SiO2 (P6222), at 6 GPa | r2SCAN+D3(BJ) (remark: doubtful: it includes the strain energy of another functional's geometry) | ΔH relative to I4/mmm: -163.3 meV atom⁻¹